{"formula": "sulfur(IV) oxide", "sg": "Aea2, orthorhombic", "xc": "MGGAC", "mh* (harmonic average over directions) [m_0]": 1.940}
{"formula": "RbKSc2S4", "sg": "P-6m2", "xc": "r²SCAN", "mh* (harmonic average over directions) [m_0]": 0.611}
{"formula": "Tl2BaCd2Se4", "sg": "C2/m", "xc": "MGGAC", "mh* (harmonic average over directions) [m_0]": 0.945}
{"formula": "moganite (silicon(IV) oxide)", "case": "uniaxial strain ∥ [100]: +3%, transverse dimensions constant", "xc": "PBEsol", "remark": "doubtful", "mh* (harmonic average over directions) [m_0]": 3.524}
{"formula": "PbCdSSe", "sg": "R-3m", "xc": "PBEsol", "mh* (harmonic average over directions) [m_0]": 0.401}
{"formula": "WMoS3Se", "case": "sheet, +1% uniaxial strain in its plane, at right angles to a shortest lattice vector", "xc": "PBEsol", "mh* (harmonic average over directions) [m_0]": 0.499, "E_strain [meV per atom]": 1.193, "2D uniaxial stress σ (positive in tension) [N/m]": 1.305}
{"formula": "tricalcium tungstate", "sg": "P2₁/c, monoclinic", "case": "+1.5% (100) biaxial strain", "xc": "r²SCAN", "remark": "doubtful", "mh* (harmonic average over directions) [m_0]": 4.300}
{"formula": "Zn₂Ga₃AlO₈", "sg": "R-3m, rhombohedral", "case": "[1-100]–[0001] shear strain: +5.4%", "xc": "LDA", "remark": "doubtful", "mh* (harmonic average over directions) [m_0]": 1.411}
{"formula": "barium indium oxide", "sg": "P2₁/c, monoclinic", "xc": "LDA", "remark": "doubtful", "mh* (harmonic average over directions) [m_0]": 3.347}
{"formula": "C₈H₆N₂O₂Se₄", "sg": "P-1, triclinic", "case": "+1.6% equibiaxial strain in (100), other strain components zero", "xc": "mTASK", "mh* (harmonic average over directions) [m_0]": 0.685}
{"formula": "CsKTeSe", "sg": "P3m1, trigonal", "xc": "r²SCAN", "mh* (harmonic average over directions) [m_0]": 1.879}
{"formula": "C18H12N4", "sg": "P-1", "case": "at 1 GPa", "xc": "SCC-DFTB+LJ (tight binding)", "remark": "doubtful", "mh* (harmonic average over directions) [m_0]": 2.577}
{"formula": "BaBiSe₂F", "sg": "P4/nmm, tetragonal", "case": "uniaxially strained by +1% along [110]", "xc": "PBEsol", "remark": "doubtful: two programs disagree under PBEsol", "mh* (harmonic average over directions) [m_0]": 0.338}
{"formula": "Rb₂GeSb₂", "sg": "Ibam, orthorhombic", "xc": "r²SCAN", "mh* (harmonic average over directions) [m_0]": 0.764, "VRH shear modulus G [GPa]": 7.01, "modulus of elasticity (Hill average) [GPa]": 18.38, "VRH Poisson's ratio": 0.311, "longitudinal sound velocity vl (polycrystalline) [km s⁻¹]": 2.536}
{"formula": "Y₂SSe₂", "sg": "R3m, rhombohedral", "xc": "r2SCAN+rVV10", "mh* (harmonic average over directions) [m_0]": 0.997}
{"formula": "Cu₂GaAlO₄", "sg": "P-3m1, trigonal", "case": "-0.8% (0001) biaxial strain", "xc": "LDA", "remark": "doubtful", "mh* (harmonic average over directions) [m_0]": 1.204}
{"formula": "Pb2Ti4O9F2", "sg": "C2/m", "case": "-1% biaxial strain in the (010) plane", "xc": "GLLB-SC", "mh* (harmonic average over directions) [m_0]": 1.872}
{"formula": "Hf₂ZrSnS₈", "sg": "P1, triclinic", "case": "under an applied pressure of 1.5 GPa", "xc": "rev-vdW-DF2", "mh* (harmonic average over directions) [m_0]": 0.549}
{"formula": "As₂SSe₂", "sg": "C2/m, monoclinic", "case": "under an applied pressure of 2 GPa", "xc": "r2SCAN+D3(BJ)", "remark": "doubtful: two programs disagree under rev-vdW-DF2", "mh* (harmonic average over directions) [m_0]": 0.408}
{"formula": "BiSbOSe2", "sg": "Cmc21", "xc": "mBJ", "mh* (harmonic average over directions) [m_0]": 0.530}
{"formula": "KH₂PO₃Se", "sg": "Cm, monoclinic", "xc": "mBJ", "remark": "doubtful", "mh* (harmonic average over directions) [m_0]": 6.155}
{"formula": "MgZnO₂", "sg": "P3m1, trigonal", "case": "uniaxially strained by -1.5% along [11-20]", "xc": "PBEsol", "remark": "doubtful", "mh* (harmonic average over directions) [m_0]": 0.760}
{"formula": "Sr5Bi2OTe", "sg": "P4/mmm", "case": "at 4.5 GPa", "xc": "GLLB-SC", "mh* (harmonic average over directions) [m_0]": 0.232}
{"formula": "CsRbCa₂P₂", "sg": "P4mm, tetragonal", "xc": "r²SCAN", "mh* (harmonic average over directions) [m_0]": 0.950}